Simulation summary

Cs2Rb2AgAu3S2Se2 (space group P1, no. 1)
functional: r²SCAN
mixing energy relative to CsRbAg2SSe and CsRbAu2SSe in the Amm2 structure: -5.429 meV per atom